Calculated properties

* C vacancy near the SiO$_2$-covered polar faces of 4H-SiC, interface 2: SiO$_2$ on the (000-1) C-polar face of 4H-SiC, site 3.1 Å into the 4H-SiC, 4 Si neighbours: HISS (remark: one site in one model; the same calculation in HSE06 missed its lab check) E(+2/+1) − E$_V$ in terms of the 4H-SiC valence band edge 1.62 eV, E(-1/-2) − E$_V$ in terms of the 4H-SiC valence band edge 3.25 eV